With DFT-r2SCAN, we obtain for HfAuSi [Cmcm] an average Bader charge of Hf of 1.59 e, an average Bader charge of Au of -0.73 e and an average Bader charge of Si of -0.86 e.